Computed values

Experimentally, LaAl2 (Fd-3m) has a = 8.13 Å (MgCu2 type) and a density of 4.74 g/cm³ (X-ray density). Within DFT-PBEsol, cubic Laves phase LaAl₂ in #227 is found to have a cell parameter a of 8.062 angstrom, a ρ of 4.889 g cm⁻³, a mean distance to the closest neighbouring atom of 3.014 angstrom, a d_min(La–first shell) of 3.342 angstrom and a longest La–X distance (X = first-shell neighbor) of 3.491 angstrom.
Ruddlesden-Popper La₂CoO₄ in #139 (-1% biaxial strain parallel to (110)) was studied in DFT-PBE, where its cell parameter a equals 3.825 angstrom, its unit-cell edge length c equals 12.71 angstrom, its ρ equals 7.162 g cm⁻³, its mean distance to the closest neighbouring atom equals 2.137 angstrom, its d_min(La–first shell) equals 2.334 angstrom and its longest La–X distance (X = first-shell neighbor) equals 2.784 angstrom.
Within optB88-vdW, YScBN₃ in #12 (remark: doubtful) is found to have a CBM effective mass of 0.33 m_e.
Within DFT (r2SCAN), SrCo₃Sn₄O₁₂ in #204 is found to have a calculated E_CBM − E_VBM over the mesh k-points only (may exceed the true E_g, taken as 0 if below 0.1 eV) of 0.66 eV.